compound  space group  case  functional  remark  result
Ag3Cu4  I4/mmm, tetragonal  biaxially strained by -1% in the (001) plane  PBEsol  -  atomic volume 13.6 Å3/atom
C6H7NO3  P21/m, monoclinic  6 GPa  r²SCAN+D3(BJ)  without LO-TO splitting  highest optical phonon frequency at Γ 3318 cm-1
F6Ge2Ni  C2/m, monoclinic  -  rev-vdW-DF2  -  atomic volume 15.2 Å3/atom
Ge6SnSSe6  R3m  -  r²SCAN+rVV10  -  E_form -0.22 eV per atom
Sn3GeC10  R3m  -  SCAN+rVV10  -  atomic volume 11.1 Å3/atom
AlCu3Te4  I-42m, tetragonal  -1% axial strain in the [001] direction  r2SCAN  -  atomic volume 26.1 Å3/atom
LiSb3O4Br2  Amm2  -2% biaxial strain in the (100) plane  HSE06  -  atomic volume 17.0 Å3/atom
C14H16Cl2N2O6  P-1, triclinic  biaxially strained by +2.4% in the (100) plane  r²SCAN+D3(BJ)  -  computed min. direct gap 1.607 eV
C8MoNb4Si3  P3m1, trigonal  -  PBEsol  -  E_form 0.16 eV per atom
IrMoNb2  Fm-3m, cubic  -  PET-OMat-S (machine-learned potential)  without LO-TO splitting  highest optical phonon frequency at Γ 204 cm-1
HfTe8Ti2Zr  P2/m, monoclinic  -  HSE06+D3(BJ)  -  computed energy gap 0.00 eV
C8H10N14O4  P-1, triclinic  under biaxial strain of +2% in the (001) plane, other dimensions fixed  PBEsol0  -  computed energy gap 3.93 eV
ClHLi2  R-3m, rhombohedral  biaxially strained by +3% in the (0001) plane  HSE06@PBE  -  computed energy gap 4.98 eV
CoTa5  P4/mmm, tetragonal  -  r2SCAN  -  C33 275.4 GPa; C44 59.17 GPa; νH 0.388; longitudinal acoustic velocity (polycrystalline average) 4.195 km/s; transverse wave speed cT in a polycrystalline solid 1.794 km/s; θD^el 236.1 K
H6KMnNa  F-43m, cubic  -  rSCAN  -  computed energy gap 3.26 eV
LaMn2In2B  P4/mmm  -  r2SCAN  -  DOS within ~0.2 eV of EF 0.612 states/eV per atom; spin polarization around the Fermi energy -8.17 %; maximum site-projected spin moment 3.360 μB
B3Ca5FO9  Cm, monoclinic  +2.25% [100]/[010] shear strain  PBEsol  -  median energy of optical transitions 10.14 eV; total energy per atom referenced to zero strain 1.014 meV atom⁻¹; shear stress 1.158 GPa
Ge2O8SiSn  Pmmm, orthorhombic  -1% axial strain in the [001] direction  PBEsol  -  atomic volume 9.7 Å3/atom
AgAl5BaNi  C2/m, monoclinic  -0.75% axial strain in the [010] direction  r2SCAN  -  atomic volume 19.4 Å3/atom
vacancy-ordered double perovskite Cs2PtCl6  Fm-3m  +0.8% uniaxial strain along [110]  PBEsol  doubtful  directional harmonic mean hole mass ⟨1/mh*⟩⁻¹ 3.260 m₀
Ca5SeTe4  C2/m, monoclinic  -  r2SCAN  -  atomic volume 31.3 Å3/atom
Mg4SSe2Te  Aem2, orthorhombic  -  N12  -  atomic volume 26.3 Å3/atom
Pt3Si4  C2/m, monoclinic  -  HSE06  -  computed energy gap 0.00 eV
CrMo8  I4/mmm, tetragonal  -  HSE06  -  atomic volume 15.0 Å3/atom
Ir3Ni2Pd2  R3m, rhombohedral  -  SevenNet-0 (machine-learned potential)  -  GH 63.13 GPa; aggregate Young's modulus Y (VRH) 174.4 GPa; C11 363.9 GPa; C12 213.9 GPa; C13 163.5 GPa; C33 394.4 GPa
MgPb2S3  I4/mmm, tetragonal  -  r2SCAN  -  E_form -0.95 eV per atom
MgPb2Hg2Te5  Imm2  -  PBEsol  -  E_form -0.23 eV per atom
AlGaS2Te  Pmm2, orthorhombic  -  HSE06  -  unit-cell edge length a 7.124 Å; lattice constant b 7.126 Å; lattice constant c 10.22 Å; ρ 3.692 g/cm^3; average nearest-neighbor distance ⟨dNN⟩ 2.343 Å
Ba3Fe2O9Ru  P-3m1, trigonal  -  PBEsol  -  atomic volume 12.2 Å3/atom
Cu7PtIn  Imm2  -  PBEsol  -  DOS within ~0.2 eV of EF 0.321 states/eV per atom
CsTe4TlY2  P-6m2, hexagonal  biaxially strained by +1.2% in the (0001) plane  PBEsol  -  computed min. direct gap 1.732 eV
MoSe6VW  P3m1, trigonal  -  LDA  doubtful  E_form -0.69 eV per atom